First-principles data

Calculations on HfCrFe2 (space group P4/mmm) with DFT-r2SCAN yield a density of electronic states g(E) within roughly 0.4 eV on either side of the Fermi level of 1.030 states/eV per atom.
With PET-OMat-S (machine-learned potential), we obtain for L12 MgAg$_3$ an enthalpy of formation of -0.17 eV atom⁻¹.
With DFT-PBEsol, we obtain for the (100) surface plane of Zr$_2$Si (space group I4/mcm) (thickness t = 6.6 Å) an electron work function of 2.83 eV.
Calculations on CdAg3 (space group Pm-3m) with DFT-r2SCAN (remark: doubtful) yield a density of electronic states g(E) within roughly 0.4 eV on either side of the Fermi level of 0.246 states/eV per atom and a ΔE$_{mix}$ vs. Fm$\bar{3}$m Cd and Fm$\bar{3}$m Ag of -50.93 meV per atom.
With DFT-PBEsol, we obtain for a substitutional bromine atom (BrSe) in trigonal Se (space group P3$_2$21) (1 in every 27 substituted) (remark: doubtful) a total magnetic moment per cell of 0.077 μ_B and a maximum site-projected spin moment of 0.008 μ_B.
With DFT-PBEsol, we obtain for orthorhombic WTe$_2$ a density of electronic states g(E) within roughly 0.4 eV on either side of the Fermi level of 0.295 states/eV per atom.
With PBE+D3, we obtain for a 2D sheet of AgInI$_4$ (space group P2/m) (3-layer) an electron affinity (EA) of 5.06 eV.
Calculations on the (010) surface plane of NaY$_2$ScS$_4$ (space group C2/m) (thickness t = 3.9 Å) with PET-MAD-S 1.6 (machine-learned potential) yield a surface energy σ of 0.93 J/m².
Calculations on a neutral vacancy on the phosphorus sublattice (VP) (site 4 of 5) in InGa$_4$P$_5$ (space group Cm) (supercell size: 30 atoms, reference: pure elements) with DFT-PBE (remark: doubtful: it includes the strain energy of another functional's geometry) yield an energy of formation of 2.88 eV.
With DFT (LDA), we obtain for the (110) surface plane of ScVGe$_4$ (space group F222) (thickness t = 8.8 Å) a density of electronic states g(E) within roughly 0.2 eV on either side of the Fermi level of 0.723 states/eV per atom.
With DFT-PBEsol, we obtain for SrLi$_3$ (space group Fm$\bar{3}$m) a bulk modulus of 13 GPa.
With RPBE, we obtain for the (11$\bar{2}$0) surface plane of InY$_2$AlN$_4$ (space group P3m1) (thickness t = 3.6 Å) (remark: doubtful: it includes the strain energy of another functional's geometry) a surface energy σ of 0.92 J/m².
Calculations on Sn$_2$Si$_3$Ge$_4$C (space group P3m1) with DFT-PBEsol yield a density of electronic states g(E) within roughly 0.4 eV on either side of the Fermi level of 0.211 states/eV per atom.
Calculations on GaSb (space group R3m) (biaxially strained by -1.5% in the (111) plane) with DFT (LDA) yield a computed energy separation between the highest filled and lowest empty states of 0.000 eV.
With DFT-PBE, we obtain for Cs$_2$Rb$_2$IrCuC$_4$ (space group P3m1) (remark: doubtful: it includes the strain energy of another functional's geometry) an enthalpy of formation of 0.15 eV atom⁻¹.
With DFT-PBE, we obtain for the (11$\bar{2}$0) surface plane of CdZnSeTe (space group R3m) (thickness t = 8.4 Å) an ionization energy of 5.34 eV.
With DFT-PBE, we obtain for a neutral Si vacancy (site 1 of 2) in Ge3Si3N8 (space group C2) (28-atom cell) (remark: doubtful) a maximum site-projected spin moment of 0.461 μ_B.
Calculations on zinc on the aluminum site (ZnAl) (next to 3 Ag and 9 Al) in CoAg$_2$Al$_5$ (space group P$\bar{3}$m1) (1 in every 20 substituted) with DFT-PBE yield a lattice constant a of 2.887 Å, a length of lattice vector c of 17.32 Å, a mean dopant-site bond length (CN = 12) of 2.858 Å and a relative change in volume per atom of -0.300 %.
Calculations on neutral antisite tin on the germanium sublattice (SnGe) in La$_4$InSnGe$_4$ (space group P4/m) (30 atoms per supercell) with PBE+D3(BJ) yield a density of electronic states g(E) within roughly 0.4 eV on either side of the Fermi level of 0.479 states/eV per atom.
Calculations on niobium on the hafnium site (NbHf) (3-fold site) in ε-Hf$_3$N$_2$ (1 in every 21 substituted) with DFT-PBE yield a lattice constant a of 3.213 Å, a length of lattice vector c of 23.28 Å, a mean dopant-site bond length (CN = 3) of 2.288 Å and a relative change in volume per atom of -0.565 %.
With SevenNet-0 (machine-learned potential), we obtain for the (0001) surface plane of C40 TaGe$_2$ (thickness t = 6.7 Å) a surface energy σ of 1.17 J/m².
With SevenNet-0 (machine-learned potential), we obtain for AgCuIn$_4$ (space group I422) a volume per atom of 22.0 Å3/atom.
With DFT-PBE, we obtain for the (010) surface plane of Li$_2$CuO$_2$ (space group Immm) (thickness t = 7.4 Å) a mean nearest-neighbor separation of 1.916 Å, a slab thickness d between the centres of the outermost atoms of 5.658 Å and a minimum distance between any two atoms of 1.852 Å.
Calculations on a neutral As vacancy in Ag3AsS3 (space group R3c) (28-atom cell, from the pure elements) with DFT-PBEsol yield an energy of formation of 1.65 eV.